First-principles data

LAK on r2SCAN geometries predicts that an O atom (bonded to 2 In, 1 Ga and 1 Zn; 3.91 Å from the defect) at interstitial H (charge -1; as a hydroxyl; nearest metals Ga at 2.5 Å, In at 2.6 Å, Zn at 2.8 Å, Zn at 2.9 Å and In at 3.1 Å) in InGaZnO4 in the amorphous state (remark: such values missed their lab check; a learned potential made the glass; it may ionize in a larger cell; metals trap two of the electrons, and in HSE06 such forms are almost never as stable as charge +1) has a quadrupole coupling C_Q of ¹⁷O of 2.51 MHz.